α-lithium aluminate (R-3m) / r2SCAN meta-GGA / total magnetic moment per atom 0.00 μB/atom